Relaxed structures from a DFT study of Pd at the Σ17 (410)[001] symmetric tilt grain boundary in fcc Cu

They can include metastable forms and reference structures, such as a clean host or a free molecule. Learned potentials proposed many of the starting structures, and made any amorphous part.

A periodic cell (Cu161Pd), relaxed in r2SCAN with the first 27 atoms held:
162
Lattice="5.3635 -7.3714 0 5.3635 7.3714 0 0 0 23.923" pbc="T T T"
Cu 3.576 -4.219 0
Cu 7.151 -4.219 0
Cu 1.788 -2.368 0
Cu 5.363 -2.368 0
Cu 8.939 -2.368 0
Cu 3.576 -0.563 0
Cu 7.151 -0.563 0
Cu 5.363 3.152 0
Cu 5.363 6.808 0
Cu 5.363 -5.794 1.153
Cu 3.576 1.577 1.153
Cu 7.151 1.577 1.153
Cu 1.788 -0.205 1.53
Cu 5.363 -0.205 1.53
Cu 8.939 -0.205 1.53
Cu 3.576 -2.046 1.851
Cu 7.151 -2.046 1.851
Cu 5.363 5.325 1.851
Cu 3.576 -2.046 22.072
Cu 7.151 -2.046 22.072
Cu 5.363 5.325 22.072
Cu 1.788 -0.205 22.393
Cu 5.363 -0.205 22.393
Cu 8.939 -0.205 22.393
Cu 5.363 -5.794 22.77
Cu 3.576 1.577 22.77
Cu 7.151 1.577 22.77
Cu 5.364 -3.662 2.191
Cu 3.576 3.709 2.192
Cu 7.151 3.709 2.191
Cu 1.789 2.005 2.731
Cu 5.364 2.002 2.732
Cu 8.939 2.005 2.731
Cu 5.364 -7.179 3.2
Cu 3.578 0.188 3.2
Cu 7.151 0.188 3.199
Cu 1.79 -1.554 3.606
Cu 5.366 -1.557 3.609
Cu 8.94 -1.554 3.606
Cu 3.576 -3.255 4.02
Cu 7.155 -3.256 4.02
Cu 5.364 4.116 4.019
Cu 5.365 -4.969 4.43
Cu 3.581 2.397 4.429
Cu 7.15 2.398 4.429
Cu 1.795 0.648 4.883
Cu 5.367 0.641 4.893
Cu 8.937 0.649 4.883
Cu 3.582 -1.105 5.344
Cu 7.154 -1.105 5.345
Cu 5.367 6.274 5.336
Cu 5.369 -2.832 5.772
Cu 3.586 4.541 5.767
Cu 7.15 4.542 5.766
Cu 3.57 -4.554 6.171
Cu 7.167 -4.556 6.172
Cu 5.369 2.812 6.176
Cu 5.369 -6.278 6.59
Cu 3.587 1.088 6.606
Cu 7.152 1.089 6.605
Cu 1.793 -0.644 7.049
Cu 8.948 -0.645 7.049
Cu 5.37 -0.665 7.068
Cu 3.557 -2.419 7.501
Cu 7.184 -2.421 7.502
Cu 5.371 4.972 7.497
Cu 5.371 -4.16 7.901
Cu 3.607 3.241 7.931
Cu 7.135 3.242 7.932
Cu 1.804 1.556 8.34
Cu 8.937 1.556 8.34
Cu 5.371 1.525 8.352
Cu 5.372 7.202 8.745
Cu 3.568 -0.198 8.765
Cu 7.176 -0.199 8.765
Cu 1.763 -1.986 9.189
Cu 8.982 -1.985 9.187
Pd 5.372 -2.066 9.319
Cu 3.489 -3.732 9.776
Cu 7.255 -3.732 9.777
Cu 5.372 3.666 9.771
Cu 5.372 -5.26 10.117
Cu 3.618 2.016 10.11
Cu 7.126 2.016 10.11
Cu 1.777 0.24 10.422
Cu 8.969 0.24 10.421
Cu 5.373 0.199 10.477
Cu 5.372 5.807 10.815
Cu 3.445 -1.586 10.855
Cu 7.303 -1.587 10.856
Cu 5.372 -6.782 11.96
Cu 5.372 -3.137 11.973
Cu 3.565 0.558 11.975
Cu 7.18 0.557 11.974
Cu 5.372 2.348 11.972
Cu 1.806 2.384 11.971
Cu 8.937 2.384 11.971
Cu 3.624 4.209 12.059
Cu 7.12 4.211 12.055
Cu 3.596 -1.573 13.145
Cu 7.151 -1.574 13.146
Cu 5.372 5.817 13.125
Cu 1.788 0.213 13.504
Cu 5.372 0.209 13.496
Cu 8.955 0.212 13.505
Cu 5.372 -5.316 13.82
Cu 3.584 2.046 13.824
Cu 7.16 2.045 13.824
Cu 3.582 -3.71 14.173
Cu 7.161 -3.71 14.173
Cu 5.373 3.667 14.16
Cu 1.793 -2.001 14.707
Cu 5.372 -2.005 14.72
Cu 8.951 -2.002 14.708
Cu 3.583 -0.185 15.178
Cu 7.158 -0.185 15.179
Cu 5.371 7.185 15.181
Cu 1.795 1.553 15.587
Cu 5.371 1.554 15.583
Cu 8.947 1.553 15.587
Cu 5.371 -4.121 15.998
Cu 3.585 3.252 15.995
Cu 7.157 3.252 15.995
Cu 3.579 -2.401 16.408
Cu 7.161 -2.401 16.409
Cu 5.37 4.971 16.407
Cu 1.794 -0.648 16.866
Cu 5.369 -0.647 16.868
Cu 8.944 -0.648 16.866
Cu 5.369 -6.272 17.325
Cu 3.581 1.1 17.324
Cu 7.156 1.1 17.324
Cu 3.58 -4.544 17.747
Cu 7.157 -4.544 17.747
Cu 5.369 2.827 17.747
Cu 5.367 -2.823 18.151
Cu 3.581 4.548 18.153
Cu 7.154 4.548 18.153
Cu 3.579 -1.096 18.577
Cu 7.155 -1.095 18.577
Cu 5.367 6.276 18.576
Cu 1.791 0.652 19.035
Cu 5.367 0.653 19.035
Cu 8.942 0.653 19.035
Cu 5.366 -4.966 19.493
Cu 3.578 2.405 19.493
Cu 7.153 2.405 19.493
Cu 3.577 -3.249 19.903
Cu 7.153 -3.249 19.902
Cu 5.365 4.122 19.903
Cu 1.789 -1.55 20.313
Cu 5.365 -1.55 20.312
Cu 8.941 -1.55 20.313
Cu 5.365 -7.178 20.722
Cu 3.577 0.192 20.723
Cu 7.153 0.193 20.723
Cu 1.789 2.008 21.192
Cu 5.364 2.008 21.192
Cu 8.94 2.008 21.192
Cu 5.364 -3.66 21.73
Cu 3.576 3.711 21.731
Cu 7.152 3.711 21.731

A periodic cell (Cu161Pd), relaxed in r2SCAN with the first 27 atoms held:
162
Lattice="5.3635 -7.3714 0 5.3635 7.3714 0 0 0 23.923" pbc="T T T"
Cu 3.576 -4.219 0
Cu 7.151 -4.219 0
Cu 1.788 -2.368 0
Cu 5.363 -2.368 0
Cu 8.939 -2.368 0
Cu 3.576 -0.563 0
Cu 7.151 -0.563 0
Cu 5.363 3.152 0
Cu 5.363 6.808 0
Cu 5.363 -5.794 1.153
Cu 3.576 1.577 1.153
Cu 7.151 1.577 1.153
Cu 1.788 -0.205 1.53
Cu 5.363 -0.205 1.53
Cu 8.939 -0.205 1.53
Cu 3.576 -2.046 1.851
Cu 7.151 -2.046 1.851
Cu 5.363 5.325 1.851
Cu 3.576 -2.046 22.072
Cu 7.151 -2.046 22.072
Cu 5.363 5.325 22.072
Cu 1.788 -0.205 22.393
Cu 5.363 -0.205 22.393
Cu 8.939 -0.205 22.393
Cu 5.363 -5.794 22.77
Cu 3.576 1.577 22.77
Cu 7.151 1.577 22.77
Cu 5.364 -3.662 2.19
Cu 3.575 3.71 2.19
Cu 7.151 3.71 2.189
Cu 1.788 2.005 2.73
Cu 5.364 2.006 2.729
Cu 8.94 2.006 2.73
Cu 5.364 -7.181 3.199
Cu 3.575 0.189 3.199
Cu 7.153 0.19 3.199
Cu 1.788 -1.553 3.606
Cu 5.366 -1.552 3.605
Cu 8.943 -1.553 3.606
Cu 3.576 -3.253 4.015
Cu 7.154 -3.253 4.015
Cu 5.364 4.118 4.017
Cu 5.365 -4.971 4.427
Cu 3.579 2.401 4.426
Cu 7.152 2.402 4.425
Cu 1.79 0.648 4.885
Cu 5.366 0.647 4.881
Cu 8.942 0.648 4.885
Cu 3.575 -1.102 5.34
Cu 7.159 -1.103 5.341
Cu 5.367 6.272 5.344
Cu 5.368 -2.828 5.757
Cu 3.583 4.545 5.766
Cu 7.153 4.545 5.765
Cu 3.577 -4.549 6.164
Cu 7.16 -4.549 6.164
Cu 5.368 2.822 6.171
Cu 5.369 -6.277 6.598
Cu 3.584 1.093 6.59
Cu 7.153 1.093 6.59
Cu 5.369 -0.664 7.04
Cu 1.795 -0.652 7.058
Cu 8.946 -0.652 7.059
Cu 3.58 -2.412 7.506
Cu 7.161 -2.411 7.507
Cu 5.371 4.969 7.513
Cu 5.372 -4.114 7.902
Cu 3.588 3.247 7.918
Cu 7.154 3.246 7.919
Cu 5.37 1.538 8.329
Cu 1.803 1.555 8.319
Cu 8.939 1.555 8.318
Cu 3.607 -0.207 8.73
Cu 7.135 -0.206 8.729
Cu 5.372 7.181 8.755
Cu 1.8 -2.01 9.208
Cu 5.371 -2.02 9.214
Cu 8.946 -2.01 9.211
Cu 3.566 -3.71 9.746
Cu 7.177 -3.71 9.747
Cu 5.372 3.641 9.734
Cu 5.372 -5.285 10.044
Cu 3.595 2.036 10.095
Cu 7.149 2.036 10.094
Cu 1.846 0.2 10.361
Cu 5.373 0.199 10.433
Cu 8.898 0.2 10.357
Cu 3.59 -1.585 10.806
Cu 7.153 -1.584 10.805
Cu 5.376 5.738 10.792
Cu 3.59 4.214 11.948
Pd 5.369 -6.809 11.96
Cu 5.372 -3.16 11.954
Cu 3.573 0.559 11.959
Cu 7.174 0.559 11.959
Cu 1.834 2.404 11.96
Cu 5.373 2.364 11.96
Cu 8.907 2.408 11.96
Cu 7.152 4.218 11.971
Cu 3.594 -1.589 13.116
Cu 7.154 -1.589 13.115
Cu 5.367 5.735 13.128
Cu 5.373 0.199 13.486
Cu 1.846 0.198 13.557
Cu 8.896 0.201 13.561
Cu 3.595 2.033 13.825
Cu 7.148 2.034 13.825
Cu 5.372 -5.286 13.875
Cu 3.566 -3.712 14.177
Cu 7.179 -3.712 14.177
Cu 5.371 3.639 14.188
Cu 1.797 -2.012 14.709
Cu 5.373 -2.022 14.707
Cu 8.944 -2.01 14.713
Cu 3.607 -0.208 15.19
Cu 7.134 -0.208 15.191
Cu 5.371 7.177 15.163
Cu 5.37 1.536 15.594
Cu 1.803 1.551 15.603
Cu 8.939 1.552 15.604
Cu 5.371 -4.117 16.019
Cu 3.588 3.244 16.001
Cu 7.153 3.244 16.001
Cu 3.579 -2.412 16.414
Cu 7.161 -2.411 16.416
Cu 5.37 4.969 16.408
Cu 1.793 -0.654 16.863
Cu 5.369 -0.665 16.882
Cu 8.945 -0.653 16.863
Cu 5.369 -6.28 17.323
Cu 3.584 1.091 17.331
Cu 7.153 1.091 17.331
Cu 3.577 -4.55 17.757
Cu 7.16 -4.55 17.757
Cu 5.368 2.821 17.751
Cu 5.367 -2.829 18.164
Cu 3.583 4.543 18.156
Cu 7.152 4.543 18.156
Cu 3.575 -1.102 18.581
Cu 7.159 -1.102 18.581
Cu 5.367 6.272 18.578
Cu 1.79 0.646 19.036
Cu 5.366 0.647 19.04
Cu 8.943 0.646 19.036
Cu 5.366 -4.972 19.495
Cu 3.579 2.401 19.497
Cu 7.152 2.401 19.497
Cu 3.576 -3.252 19.908
Cu 7.154 -3.252 19.908
Cu 5.365 4.119 19.906
Cu 1.787 -1.553 20.315
Cu 5.365 -1.552 20.316
Cu 8.942 -1.553 20.315
Cu 5.365 -7.181 20.723
Cu 3.576 0.19 20.724
Cu 7.153 0.19 20.724
Cu 1.789 2.006 21.193
Cu 5.364 2.006 21.194
Cu 8.94 2.005 21.192
Cu 5.364 -3.662 21.732
Cu 3.576 3.71 21.733
Cu 7.152 3.71 21.733

A slab (Cu161Pd), relaxed in r2SCAN with the first 27 atoms held:
162
Lattice="5.3635 -7.3714 0 5.3635 7.3714 0 0 0 35.94" pbc="T T F"
Cu 3.577 -2.036 16.774
Cu 7.152 -2.036 16.774
Cu 5.364 5.335 16.774
Cu 1.789 -0.191 17.088
Cu 5.364 -0.191 17.088
Cu 8.94 -0.191 17.088
Cu 5.364 -5.777 17.466
Cu 3.577 1.594 17.466
Cu 7.152 1.594 17.466
Cu 3.577 -4.198 18.611
Cu 7.152 -4.198 18.611
Cu 1.789 -2.352 18.621
Cu 5.364 -2.352 18.621
Cu 8.94 -2.352 18.621
Cu 3.577 -0.542 18.62
Cu 7.152 -0.542 18.62
Cu 5.364 3.173 18.611
Cu 5.364 6.829 18.62
Cu 5.364 -5.769 19.77
Cu 3.577 1.602 19.77
Cu 7.152 1.602 19.77
Cu 1.789 -0.186 20.148
Cu 5.364 -0.186 20.148
Cu 8.94 -0.186 20.148
Cu 3.577 -2.028 20.471
Cu 7.152 -2.028 20.471
Cu 5.364 5.343 20.471
Cu 5.374 -6.651 6.474
Cu 3.586 0.721 6.474
Cu 7.162 0.721 6.474
Cu 1.798 2.408 6.862
Cu 5.374 2.408 6.862
Cu 8.95 2.408 6.862
Cu 5.374 -3.244 7.257
Cu 3.586 4.128 7.256
Cu 7.161 4.128 7.257
Cu 3.586 -1.518 7.618
Cu 7.162 -1.518 7.619
Cu 5.374 5.854 7.618
Cu 1.798 0.188 8.033
Cu 5.373 0.188 8.033
Cu 8.949 0.188 8.033
Cu 5.374 -5.395 8.531
Cu 3.586 1.976 8.531
Cu 7.161 1.976 8.531
Cu 3.586 -3.642 8.948
Cu 7.162 -3.642 8.948
Cu 5.374 3.73 8.948
Cu 1.799 -1.917 9.367
Cu 5.375 -1.917 9.367
Cu 8.95 -1.917 9.367
Cu 3.586 -0.196 9.806
Cu 7.162 -0.196 9.806
Cu 5.374 7.176 9.806
Cu 1.798 1.533 10.245
Cu 5.374 1.533 10.245
Cu 8.949 1.533 10.245
Cu 5.374 -4.102 10.679
Cu 3.586 3.269 10.679
Cu 7.162 3.269 10.678
Cu 3.586 -2.37 11.111
Cu 7.161 -2.369 11.111
Cu 5.373 5.002 11.111
Cu 1.796 -0.636 11.544
Cu 5.372 -0.636 11.544
Cu 8.948 -0.636 11.544
Cu 5.371 -6.271 11.99
Cu 3.583 1.101 11.99
Cu 7.158 1.101 11.99
Cu 3.583 -4.54 12.421
Cu 7.158 -4.54 12.421
Cu 5.371 2.832 12.421
Cu 5.369 -2.813 12.842
Cu 3.581 4.559 12.842
Cu 7.157 4.559 12.842
Cu 3.581 -1.081 13.274
Cu 7.156 -1.081 13.274
Cu 5.368 6.29 13.274
Cu 1.792 0.662 13.716
Cu 5.367 0.662 13.716
Cu 8.943 0.662 13.716
Cu 5.367 -4.96 14.171
Cu 3.58 2.411 14.171
Cu 7.155 2.411 14.172
Cu 3.579 -3.241 14.591
Cu 7.154 -3.241 14.59
Cu 5.366 4.131 14.591
Cu 1.791 -1.538 15.008
Cu 5.367 -1.538 15.008
Cu 8.942 -1.538 15.008
Cu 5.366 -7.165 15.417
Cu 3.578 0.206 15.417
Cu 7.154 0.206 15.417
Cu 1.79 2.017 15.878
Cu 5.365 2.017 15.879
Cu 8.941 2.017 15.879
Cu 5.365 -3.649 16.419
Cu 3.577 3.722 16.419
Cu 7.153 3.723 16.419
Cu 5.364 -3.642 20.82
Cu 3.576 3.73 20.82
Cu 7.152 3.73 20.821
Cu 1.789 2.026 21.354
Cu 5.365 2.027 21.354
Cu 8.941 2.027 21.354
Cu 5.364 -7.158 21.819
Cu 3.577 0.213 21.818
Cu 7.153 0.213 21.82
Cu 1.79 -1.531 22.237
Cu 5.366 -1.532 22.237
Cu 8.939 -1.532 22.237
Cu 3.578 -3.232 22.648
Cu 7.152 -3.232 22.648
Cu 5.363 4.14 22.647
Cu 5.366 -4.948 23.063
Cu 3.577 2.424 23.063
Cu 7.153 2.424 23.064
Cu 1.792 0.676 23.513
Cu 5.368 0.677 23.51
Cu 8.942 0.678 23.51
Cu 3.583 -1.072 23.965
Cu 7.156 -1.073 23.973
Cu 5.365 6.301 23.965
Cu 5.373 -2.804 24.409
Cu 3.579 4.567 24.409
Cu 7.156 4.569 24.402
Cu 3.585 -4.52 24.818
Cu 7.159 -4.523 24.817
Cu 5.368 2.851 24.817
Cu 5.368 -6.248 25.238
Cu 3.584 1.122 25.238
Cu 7.157 1.124 25.238
Cu 1.794 -0.624 25.684
Cu 5.371 -0.619 25.685
Cu 8.943 -0.619 25.685
Cu 3.582 -2.358 26.139
Cu 5.37 5.014 26.139
Cu 7.158 -2.363 26.157
Cu 5.366 -4.082 26.584
Cu 3.587 3.29 26.583
Cu 7.158 3.301 26.577
Cu 1.793 1.556 26.968
Cu 5.378 1.577 26.976
Cu 8.935 1.576 26.976
Cu 3.581 -0.173 27.391
Cu 7.156 -0.173 27.393
Cu 5.369 7.197 27.391
Cu 1.793 -1.958 27.903
Cu 5.348 -1.933 27.896
Cu 8.963 -1.934 27.898
Cu 3.581 -3.667 28.326
Cu 5.371 3.706 28.326
Pd 7.157 -3.7 28.468
Cu 5.315 -5.442 28.7
Cu 3.634 1.932 28.698
Cu 7.156 1.975 28.683
Cu 1.794 0.279 29.07
Cu 5.379 0.26 29.076
Cu 8.933 0.259 29.076
Cu 3.571 -1.41 29.461
Cu 7.155 -1.37 29.487
Cu 5.379 5.963 29.462

A slab (Cu161Pd), relaxed in r2SCAN with the first 27 atoms held:
162
Lattice="5.3635 -7.3714 0 5.3635 7.3714 0 0 0 35.94" pbc="T T F"
Cu 3.577 -2.036 16.774
Cu 7.152 -2.036 16.774
Cu 5.364 5.335 16.774
Cu 1.789 -0.191 17.088
Cu 5.364 -0.191 17.088
Cu 8.94 -0.191 17.088
Cu 5.364 -5.777 17.466
Cu 3.577 1.594 17.466
Cu 7.152 1.594 17.466
Cu 3.577 -4.198 18.611
Cu 7.152 -4.198 18.611
Cu 1.789 -2.352 18.621
Cu 5.364 -2.352 18.621
Cu 8.94 -2.352 18.621
Cu 3.577 -0.542 18.62
Cu 7.152 -0.542 18.62
Cu 5.364 3.173 18.611
Cu 5.364 6.829 18.62
Cu 5.364 -5.769 19.77
Cu 3.577 1.602 19.77
Cu 7.152 1.602 19.77
Cu 1.789 -0.186 20.148
Cu 5.364 -0.186 20.148
Cu 8.94 -0.186 20.148
Cu 3.577 -2.028 20.471
Cu 7.152 -2.028 20.471
Cu 5.364 5.343 20.471
Cu 5.373 -6.631 6.467
Cu 3.602 0.704 6.472
Cu 7.142 0.704 6.472
Cu 1.846 2.381 6.837
Cu 8.899 2.38 6.836
Cu 5.372 2.402 6.86
Pd 5.372 -3.209 7.095
Cu 3.596 4.128 7.254
Cu 7.149 4.126 7.254
Cu 3.537 -1.492 7.625
Cu 7.207 -1.492 7.624
Cu 5.373 5.865 7.616
Cu 1.787 0.202 8.038
Cu 5.372 0.176 8.041
Cu 8.957 0.201 8.037
Cu 5.371 -5.382 8.523
Cu 3.591 1.972 8.533
Cu 7.153 1.971 8.533
Cu 3.578 -3.646 8.942
Cu 7.167 -3.645 8.941
Cu 5.373 3.731 8.947
Cu 1.791 -1.915 9.37
Cu 5.374 -1.925 9.361
Cu 8.957 -1.915 9.37
Cu 3.582 -0.195 9.809
Cu 7.163 -0.196 9.81
Cu 5.373 7.187 9.808
Cu 1.797 1.538 10.249
Cu 5.372 1.533 10.248
Cu 8.949 1.538 10.248
Cu 5.375 -4.1 10.677
Cu 3.585 3.271 10.677
Cu 7.162 3.271 10.677
Cu 3.585 -2.37 11.108
Cu 7.163 -2.37 11.109
Cu 5.373 5.005 11.111
Cu 1.796 -0.635 11.545
Cu 5.372 -0.639 11.538
Cu 8.948 -0.635 11.545
Cu 5.371 -6.267 11.991
Cu 3.583 1.102 11.992
Cu 7.158 1.103 11.991
Cu 3.583 -4.537 12.421
Cu 7.159 -4.538 12.421
Cu 5.37 2.833 12.42
Cu 5.369 -2.812 12.84
Cu 3.582 4.56 12.843
Cu 7.157 4.559 12.843
Cu 3.581 -1.081 13.274
Cu 7.156 -1.08 13.274
Cu 5.368 6.292 13.274
Cu 1.792 0.663 13.716
Cu 5.367 0.662 13.714
Cu 8.943 0.663 13.716
Cu 5.367 -4.96 14.173
Cu 3.579 2.412 14.172
Cu 7.155 2.411 14.172
Cu 3.578 -3.241 14.591
Cu 7.154 -3.241 14.591
Cu 5.366 4.131 14.591
Cu 1.79 -1.538 15.007
Cu 5.366 -1.539 15.006
Cu 8.941 -1.539 15.008
Cu 5.366 -7.165 15.418
Cu 3.578 0.206 15.418
Cu 7.153 0.206 15.418
Cu 1.79 2.018 15.879
Cu 5.365 2.017 15.876
Cu 8.941 2.018 15.879
Cu 5.365 -3.648 16.42
Cu 3.578 3.723 16.42
Cu 7.152 3.723 16.42
Cu 5.364 -3.642 20.82
Cu 3.577 3.729 20.82
Cu 7.152 3.73 20.82
Cu 1.789 2.025 21.355
Cu 5.365 2.025 21.355
Cu 8.941 2.025 21.355
Cu 5.365 -7.159 21.819
Cu 3.577 0.213 21.819
Cu 7.152 0.213 21.819
Cu 1.789 -1.532 22.235
Cu 5.365 -1.532 22.235
Cu 8.94 -1.532 22.236
Cu 3.576 -3.234 22.648
Cu 7.152 -3.234 22.647
Cu 5.364 4.138 22.648
Cu 5.365 -4.951 23.062
Cu 3.577 2.421 23.063
Cu 7.153 2.421 23.063
Cu 1.791 0.673 23.514
Cu 5.367 0.673 23.513
Cu 8.942 0.673 23.514
Cu 3.58 -1.072 23.966
Cu 7.155 -1.072 23.966
Cu 5.367 6.299 23.967
Cu 5.369 -2.805 24.402
Cu 3.581 4.567 24.403
Cu 7.157 4.567 24.403
Cu 3.582 -4.526 24.815
Cu 7.157 -4.526 24.815
Cu 5.37 2.846 24.815
Cu 5.37 -6.253 25.242
Cu 3.582 1.118 25.242
Cu 7.158 1.118 25.242
Cu 1.794 -0.625 25.691
Cu 5.37 -0.625 25.691
Cu 8.946 -0.625 25.691
Cu 3.583 -2.361 26.14
Cu 7.158 -2.361 26.14
Cu 5.37 5.011 26.14
Cu 5.37 -4.079 26.572
Cu 3.583 3.292 26.572
Cu 7.158 3.292 26.572
Cu 1.794 1.574 26.98
Cu 5.37 1.574 26.98
Cu 8.945 1.574 26.98
Cu 3.582 -0.178 27.396
Cu 7.157 -0.178 27.396
Cu 5.37 7.194 27.396
Cu 1.794 -1.97 27.902
Cu 5.369 -1.97 27.902
Cu 8.945 -1.97 27.902
Cu 3.582 -3.679 28.322
Cu 7.158 -3.679 28.322
Cu 5.37 3.693 28.322
Cu 5.369 -5.403 28.678
Cu 3.581 1.968 28.678
Cu 7.157 1.968 28.678
Cu 1.794 0.255 29.067
Cu 5.37 0.255 29.067
Cu 8.946 0.255 29.067
Cu 3.582 -1.431 29.455
Cu 7.157 -1.431 29.455
Cu 5.369 5.94 29.454

A slab (Cu161Pd), relaxed in r2SCAN with the first 27 atoms held:
162
Lattice="5.3635 -7.3714 0 5.3635 7.3714 0 0 0 35.94" pbc="T T F"
Cu 3.577 -2.036 16.774
Cu 7.152 -2.036 16.774
Cu 5.364 5.335 16.774
Cu 1.789 -0.191 17.088
Cu 5.364 -0.191 17.088
Cu 8.94 -0.191 17.088
Cu 5.364 -5.777 17.466
Cu 3.577 1.594 17.466
Cu 7.152 1.594 17.466
Cu 3.577 -4.198 18.611
Cu 7.152 -4.198 18.611
Cu 1.789 -2.352 18.621
Cu 5.364 -2.352 18.621
Cu 8.94 -2.352 18.621
Cu 3.577 -0.542 18.62
Cu 7.152 -0.542 18.62
Cu 5.364 3.173 18.611
Cu 5.364 6.829 18.62
Cu 5.364 -5.769 19.77
Cu 3.577 1.602 19.77
Cu 7.152 1.602 19.77
Cu 1.789 -0.186 20.148
Cu 5.364 -0.186 20.148
Cu 8.94 -0.186 20.148
Cu 3.577 -2.028 20.471
Cu 7.152 -2.028 20.471
Cu 5.364 5.343 20.471
Cu 5.374 -6.65 6.473
Cu 3.586 0.721 6.473
Cu 7.162 0.721 6.473
Cu 1.799 2.409 6.861
Cu 5.374 2.409 6.861
Cu 8.95 2.409 6.861
Cu 5.373 -3.243 7.256
Cu 3.586 4.128 7.256
Cu 7.161 4.128 7.256
Cu 3.586 -1.518 7.617
Cu 7.162 -1.517 7.618
Cu 5.374 5.854 7.618
Cu 1.798 0.188 8.032
Cu 5.374 0.188 8.032
Cu 8.949 0.188 8.032
Cu 5.374 -5.395 8.53
Cu 3.586 1.976 8.53
Cu 7.161 1.976 8.53
Cu 3.586 -3.641 8.947
Cu 7.162 -3.641 8.947
Cu 5.374 3.73 8.947
Cu 1.799 -1.916 9.367
Cu 5.375 -1.916 9.367
Cu 8.951 -1.916 9.367
Cu 3.586 -0.196 9.805
Cu 7.162 -0.196 9.806
Cu 5.374 7.176 9.806
Cu 1.798 1.533 10.245
Cu 5.374 1.533 10.245
Cu 8.949 1.533 10.245
Cu 5.374 -4.102 10.678
Cu 3.586 3.27 10.678
Cu 7.162 3.27 10.678
Cu 3.586 -2.369 11.11
Cu 7.161 -2.369 11.11
Cu 5.374 5.002 11.11
Cu 1.796 -0.636 11.543
Cu 5.372 -0.636 11.543
Cu 8.948 -0.636 11.544
Cu 5.371 -6.271 11.99
Cu 3.583 1.101 11.99
Cu 7.159 1.101 11.99
Cu 3.583 -4.54 12.421
Cu 7.158 -4.54 12.421
Cu 5.37 2.831 12.421
Cu 5.369 -2.813 12.842
Cu 3.581 4.559 12.842
Cu 7.157 4.559 12.842
Cu 3.581 -1.081 13.274
Cu 7.156 -1.081 13.274
Cu 5.368 6.29 13.274
Cu 1.792 0.662 13.716
Cu 5.367 0.662 13.715
Cu 8.943 0.662 13.716
Cu 5.367 -4.96 14.172
Cu 3.58 2.411 14.171
Cu 7.155 2.411 14.171
Cu 3.579 -3.241 14.591
Cu 7.154 -3.241 14.591
Cu 5.366 4.131 14.59
Cu 1.791 -1.538 15.007
Cu 5.366 -1.538 15.008
Cu 8.942 -1.538 15.007
Cu 5.366 -7.165 15.417
Cu 3.578 0.206 15.417
Cu 7.154 0.207 15.417
Cu 1.79 2.017 15.879
Cu 5.365 2.018 15.878
Cu 8.941 2.018 15.879
Cu 5.365 -3.649 16.419
Cu 3.577 3.723 16.419
Cu 7.153 3.723 16.419
Cu 5.364 -3.642 20.821
Cu 3.577 3.73 20.821
Cu 7.152 3.73 20.82
Cu 1.79 2.026 21.354
Cu 5.365 2.024 21.356
Cu 8.94 2.026 21.354
Cu 5.365 -7.156 21.819
Cu 3.579 0.212 21.82
Cu 7.151 0.212 21.82
Cu 1.79 -1.531 22.235
Cu 5.365 -1.533 22.236
Cu 8.94 -1.53 22.235
Cu 3.575 -3.232 22.649
Cu 7.154 -3.232 22.649
Cu 5.364 4.139 22.648
Cu 5.366 -4.947 23.063
Cu 3.58 2.421 23.063
Cu 7.151 2.422 23.063
Cu 1.796 0.676 23.512
Cu 5.367 0.67 23.52
Cu 8.939 0.677 23.511
Cu 3.583 -1.073 23.972
Cu 7.155 -1.073 23.972
Cu 5.367 6.306 23.963
Cu 5.37 -2.802 24.407
Cu 3.587 4.571 24.404
Cu 7.151 4.572 24.404
Cu 3.574 -4.522 24.811
Cu 7.167 -4.524 24.811
Cu 5.37 2.845 24.816
Cu 5.37 -6.247 25.235
Cu 3.588 1.116 25.248
Cu 7.153 1.117 25.248
Cu 1.793 -0.612 25.688
Cu 5.37 -0.631 25.705
Cu 8.946 -0.612 25.688
Cu 3.56 -2.368 26.141
Cu 7.18 -2.367 26.141
Cu 5.37 5.025 26.139
Cu 5.37 -4.095 26.549
Cu 3.603 3.292 26.574
Cu 7.137 3.291 26.575
Cu 1.803 1.59 26.981
Cu 5.369 1.561 26.992
Cu 8.936 1.589 26.98
Cu 3.562 -0.172 27.417
Cu 7.174 -0.172 27.417
Cu 5.37 7.228 27.395
Cu 1.769 -1.943 27.893
Cu 8.969 -1.94 27.893
Pd 5.368 -2.016 28.027
Cu 5.369 3.698 28.331
Cu 3.492 -3.696 28.355
Cu 7.248 -3.692 28.354
Cu 5.371 -5.325 28.672
Cu 3.605 1.956 28.697
Cu 7.133 1.955 28.697
Cu 1.752 0.309 29.079
Cu 5.368 0.275 29.119
Cu 8.988 0.311 29.08
Cu 3.458 -1.383 29.526
Cu 7.281 -1.38 29.526
Cu 5.369 5.958 29.467
